Computed values

A two-dimensional structure of HfTiSnS₆ was studied in DFT (r2SCAN) (remark: doubtful), where its VBM depth below vacuum equals 6.69 eV.

monoclinic VMo$_{2}$NbS$_{8}$ (Cm) was studied in r2SCAN+rVV10, where its N(E) within ~0.4 eV of E$_{F}$ equals 0.498 states/eV per atom.

Within PBEsol+DMFT, the tetragonal NbMn$_{4}$P$_{2}$ (100) surface (P4$_{2}$/mnm) (16.7 Å thin film) is found to have a calculated bandgap energy of 0.00 eV.

Within hybrid DFT (HSE06), neutral antisite tantalum on the cobalt sublattice in tetragonal Ta$_{4}$CoP (I422) (pure-element reservoirs, 24-atom supercell) (remark: doubtful: it includes the strain energy of another functional's geometry) is found to have a formation energy E$_{f}$ of 3.05 eV.

A neutral cadmium-site vacancy in rhombohedral CdOsF$_{6}$ (R$\bar{3}$) (supercell of 32 atoms) was studied in DFT (r2SCAN), where its mean radial shift ⟨Δr⟩ of the defect's first neighbours (negative if inward) equals 0.093 angstrom and its maximum host-atom displacement Δr$_{max}$ equals 0.096 angstrom.

the cubic YAuCuIn (110) surface (F$\bar{4}$3m) (9.5 Å thin film) was studied in r2SCAN+SOC, where its N(E) within ~0.2 eV of E$_{F}$ equals 0.548 states/eV per atom.

The (100) surface of Pb2Sn2SeTe3 (C2/m) (14.5 Å film) was studied in r2SCAN+rVV10+SOC (remark: doubtful: it includes the strain energy of another functional's geometry), where its specific surface energy equals 0.47 J/m2.

Within DFT (PBEsol), a neutral N vacancy (4-fold site) in BaTiN2 (P4/nmm) (32-atom cell, from the pure elements) is found to have a formation energy E$_{f}$ of 2.82 eV.